Simulation summary

CsAlAsH (P3m1), +2.4% biaxial strain in the (0001) plane, other dimensions held by GW (G₀W₀@PBE) => theoretical energy gap 2.3 eV
Cr3Ir (Pm-3m) by HSE => theoretical energy gap 0.0 eV [experiment: Cr3Ir (Pm-3n): band gap 0 eV (a metal, no gap)]
C₂N₂Te (Cmce), pressure: 4.5 GPa by HLE16 => theoretical energy gap 2.8 eV
Hf₃MoC₄ (hafnium molybdenum carbide) (I4/mmm) by HISS => theoretical energy gap 0.0 eV
orthorhombic-I ZrO2 (Pbca), +3% shear strain between [010] and [001] by TPSSh => theoretical energy gap 4.8 eV [experiment: ZrO2 (phase not stated): band gap 5.8 eV (gate oxide)]
uranyl dichloride (UO₂Cl₂) (R3̄m) by TASK => theoretical energy gap 2.7 eV
Sr2CuPd3P4 (P-4m2) by WC => theoretical energy gap 0.0 eV
S₄Se₂Sn₂Ti (C2/m) by rev-vdW-DF2 => theoretical energy gap 0.0 eV